Calculated properties

fluorite-type Sn$_2$Pt (Fm-3m), $\mathrm{Ga_{Pt}}$, 1 out of 8 | r2SCAN (remark: doubtful) | substitution energy 2.31 eV
Na2Pb2S3 (P-1), In substituting for Pb, 1 in 10 | r2SCAN | substitution energy 0.70 eV
Fe$_3$O$_4$ (Amm2), $\mathrm{Sc_{Fe}}$ (site 1 of 2), 1 out of 18 | r2SCAN+rVV10 | substitution energy -5.92 eV
Ac$_3$O$_4$I (P4/mmm), $\mathrm{Se_{I}}$, 1 out of 4 | r2SCAN+D3(BJ)-ATM | substitution energy 2.33 eV
Cd5ZnS6 (R3), I substituting for S (site 4 of 4), 1 in 12 | HSE06 (remark: doubtful: it includes the strain energy of another functional's geometry) | substitution energy 1.75 eV
PtHfGe (Pnma), $\mathrm{Sn_{Ge}}$, 1 out of 8 | GAM | substitution energy 1.18 eV
ZrNa$_2$Se$_3$ (C2/m), $\mathrm{Mg_{Na}}$ (site 1 of 3), 1 out of 12 | PBEsol | substitution energy 0.47 eV
Fe3Pt5 (P2/m), Ni substituting for Fe (next to 2 Fe and 10 Pt), 1 in 12 | PBEsol | substitution energy 0.34 eV
Ga4BP5 (I-4m2), Sb substituting for P (site 2 of 3), 1 in 25 | PET-MAD-S 1.6 (machine-learned potential) | substitution energy 0.87 eV
PdSbF$_6$ (Fm-3m), $\mathrm{Pb_{Sb}}$, 1 out of 4 | PBEsol | substitution energy 0.33 eV
A15 Nb$_3$Ge, $\mathrm{Au_{Nb}}$, 1 out of 24 | MACE-MPA-0 (machine-learned potential) | substitution energy 0.94 eV
Li$_2$Sb (P31c), $\mathrm{Cd_{Li}}$ (13-fold site), 1 out of 36 | SG4 | substitution energy 0.56 eV
Nb$_8$As$_3$P$_5$ (Amm2), $\mathrm{Si_{P}}$ (site 4 of 4), 1 out of 10 | HSE06 (remark: doubtful: it includes the strain energy of another functional's geometry) | substitution energy 1.68 eV
Zr3GeO8 (Fmm2), Br substituting for O (4-fold site), 1 in 16 | r2SCAN | substitution energy 6.76 eV
Hg2OCl (P-1), In substituting for Hg (2-fold site), 1 in 16 | BEEF-vdW (remark: doubtful: it includes the strain energy of another functional's geometry) | substitution energy -1.35 eV
Zr$_5$Ge$_3$ (Fmmm), $\mathrm{Sb_{Ge}}$ (9-fold site), 1 out of 12 | r2SCAN+SOC (remark: doubtful: it includes the strain energy of another functional's geometry) | substitution energy 0.53 eV
RuBaO$_4$ (P2$_1$/c), $\mathrm{S_{O}}$ (site 4 of 4), 1 out of 16 | PBEsol (remark: doubtful: the cell isn't fully relaxed) | substitution energy 1.59 eV
PbSe$_2$ (I4/mcm), $\mathrm{Ir_{Pb}}$, 1 out of 8 | r2SCAN-L | substitution energy 2.33 eV
SnGa$_2$MgN$_4$ (I-42m), $\mathrm{In_{Sn}}$, 1 out of 4 | r2SCAN | substitution energy 1.64 eV
Ga7AlN5As3 (P3m1), Pb substituting for Ga (next to 1 N), 1 in 14 | PBEsol (remark: doubtful: the cell isn't fully relaxed) | substitution energy 3.37 eV
stannite-type CdCu$_2$SiTe$_4$, $\mathrm{W_{Cd}}$, 1 out of 4 | r2SCAN | substitution energy 4.05 eV
A15 AuV$_3$, $\mathrm{Y_{Au}}$, 1 out of 8 | vdW-DF-C09 (remark: doubtful: it includes the strain energy of another functional's geometry) | substitution energy 2.64 eV
AgCuHgGeTe4 (I-4), Ga substituting for Hg, 1 in 5 | vdW-DF-C09 (remark: doubtful: it includes the strain energy of another functional's geometry) | substitution energy -0.18 eV
Nb$_5$TaAs$_2$P$_4$ (P1), $\mathrm{W_{Ta}}$, 1 out of 4 | r2SCAN | substitution energy 1.15 eV
GaIn$_5$As$_4$Sb$_2$ (P3m1), $\mathrm{Si_{As}}$ (site 1 of 4), 1 out of 12 | HSE06 (remark: doubtful: it includes the strain energy of another functional's geometry) | substitution energy 1.63 eV
Zn$_2$CdS$_3$ (P6$_3$mc), $\mathrm{Mg_{Zn}}$ (site 2 of 2), 1 out of 16 | PET-OMat-S (machine-learned potential) | substitution energy -1.22 eV
Al$_7$Cu (P4/mmm), $\mathrm{Ag_{Cu}}$, 1 out of 8 | HSE06 | substitution energy 0.37 eV
MoP (P3m1), $\mathrm{Hf_{Mo}}$, 1 out of 18 | HSE06 (remark: doubtful: it includes the strain energy of another functional's geometry) | substitution energy -0.54 eV
MgAu2F8 (C2/m), O substituting for F (site 1 of 3), 1 in 24 | r2SCAN+D3(BJ) | substitution energy 2.90 eV
BiTl$_2$AsTe$_4$ (P2/m), $\mathrm{Ge_{As}}$, 1 out of 4 | LDA | substitution energy -0.03 eV
Ga$_8$P$_3$As$_2$Sb$_3$ (P3m1), $\mathrm{Ge_{Ga}}$ (next to 1 P and 3 Sb), 1 out of 24 | r2SCAN | substitution energy 1.32 eV
triclinic Hg10 S1 Se1 Te8 (No. 1), Bi-for-Te substitution (site 7 of 8), 1 in 16 | HSE06 (remark: doubtful: it includes the strain energy of another functional's geometry) | substitution energy 1.36 eV